Crystal & Space group & Functional & Elastic tensor component C$_{33}$ [GPa] & Elastic tensor component C$_{44}$ [GPa] & ν$_{H}$ \\
\hline
beta-indium(II) selenide & P6$_{3}$/mmc & PBE+D3(BJ) & 39.48 & 9.03 & 0.276 \\